DFT results

bilayer of WSiGeN4 (N-Si-N-W-N-Ge-N from the bottom) on WSi2N4 in AbBcBbA AcCbCcA stacking, stacking listed bottom to top, anions in uppercase, layers strained to a common in-plane lattice constant by HSE06-D3(BJ) on r2SCAN+rVV10 geometries (remark: not checked against measurements; sensitive to the layer spacing, which this method didn't relax) → relative stacking energy, referenced to AbBcBbA BaAcAaB 125.78 meV per unit cell
bilayer of MoSiGeN4 (N-Si-N-Mo-N-Ge-N from the bottom) on WSi2N4 in AbBcBbA AcCbCcA stacking, stacking listed bottom to top, anions in uppercase, layers strained to a common in-plane lattice constant by r2SCAN+rVV10 (remark: not checked against measurements) → relative stacking energy, referenced to AbBcBbA BaAcAaB 86.33 meV per unit cell, spacing of the atomic planes bounding the van der Waals gap 3.486 Å, potential step ΔV (upper minus lower vacuum) -578.0 mV
bilayer of MoSiGeN4 (N-Ge-N-Mo-N-Si-N from the bottom) on MoSi2N4 in AbBcBbA AcCbCcA stacking, stacking listed bottom to top, anions in uppercase, layers strained to a common in-plane lattice constant by HSE06-D3(BJ) on r2SCAN+rVV10 geometries (remark: not checked against measurements; sensitive to the layer spacing, which this method didn't relax) → relative stacking energy, referenced to AbBcBbA BaAcAaB 113.25 meV per unit cell